Calculated properties

With r2SCAN+rVV10, we obtain for a Pca2_1 HfO2 (111) slab in vacuum (10 cation layers) (polar direction c, 45 Å² surface cell with 1 H⁺ attached to the negative face and 1 OH⁻ to the positive face) (remark: not checked against measurements) a change from the bulk in the spacing between cation layers 7 and 8 (counted from the polarization's positive face) of 0.0 %, a change from the bulk in the spacing between cation layers 8 and 9 (counted from the polarization's positive face) of 0.1 % and a change from the bulk in the spacing between cation layers 9 and 10 (counted from the polarization's positive face) of -0.4 %.